First-principles data

At the r²SCAN level, Rb2KHfOF5 [I4mm] shows a cohesive energy with SOC of 4.92 eV/atom.
According to r²SCAN, Zr4Au2In5 [P2/m] has a density of states at the Fermi energy of 0.50 per eV per atom.
According to r²SCAN, Ga<sub>4</sub>Cu<sub>2</sub>PdSr [R-3m, rhombohedral] has a V/N of 18.0 Å³ per atom.
According to r2SCAN+U, RhNiCa<sub>2</sub>O<sub>6</sub> [P2<sub>1</sub>/c, monoclinic] has an average Bader volume per Ca atom of 11.1 Å^3, an average Bader volume per Ni atom of 8.2 Å^3, an average Bader volume per Rh atom of 9.6 Å^3 and an average Bader volume per O atom of 12.0 Å^3.
According to r²SCAN, Mo<sub>4</sub>VSi<sub>3</sub> [I4/mcm, tetragonal] has a 3d orbital population per V atom (occupied states) of 4.0, an E<sub>F</sub>-referenced center of mass of the occupied V 3d partial DOS of -2.00 eV, a 4d orbital population per Mo atom (occupied states) of 5.4, an E<sub>F</sub>-referenced center of mass of the occupied Mo 4d partial DOS of -2.97 eV, a 3p orbital population per Si atom (occupied states) of 2.8 and an E<sub>F</sub>-referenced center of mass of the occupied Si 3p partial DOS of -4.33 eV.
According to r²SCAN, Ca3CrN3 [Cmcm] has a largest sphere-integrated spin magnetic moment of 0.71 μB.
At the r2SCAN+rVV10 level, SnSr<sub>2</sub>GeSe<sub>5</sub> [Cmc2<sub>1</sub>, orthorhombic] shows a compression modulus of 40 GPa.
According to r2SCAN+rVV10, Tl<sub>2</sub>Li<sub>2</sub>Se<sub>3</sub>S [C2, monoclinic] has a m<sub>h</sub> at 17° to [100] of 0.36 m_e, an effective hole mass parallel to b of 0.97 m_e and a hole effective mass m<sub>h</sub>* at 17° from the (001) normal of 3.2 m_e.
According to r²SCAN, CoMnCr4S8 [F-43m] has an E<sub>hull</sub> of 1 meV/atom, a cohesive energy per atom of 4.28 eV/atom and a crystallographic density D<sub>x</sub> of 3.83 g/cm^3.
At the r²SCAN level, Co<sub>4</sub>Ti<sub>5</sub>Zr [P4/mmm, tetragonal] shows a color coordinate L* of 76, a CIE 1976 a* coordinate of 1, a CIELAB b* of -3 and a C*<sub>ab</sub> of 3.
According to r2SCAN+rVV10, Ba2AsTe5 [Cm] has an E<sub>form</sub> of -0.98 eV/atom.
At the r²SCAN level, PdPtSb [Pnma] shows a density of states at the Fermi energy of 0.47 per eV per atom.